| Crystal | Space group | Functional | Result |
|---|---|---|---|
| RuRhAl2 | P4/mmm | r²SCAN | formation enthalpy -1.0 eV per atom |
| La2Rh2Cu | C2/c | r²SCAN | absorption cross section per unit volume of a small sphere in water from 400 to 700 nm 13 μm²/μm³; absorption cross section per unit volume of a small sphere in water from 700 to 1350 nm 4.7 μm²/μm³ |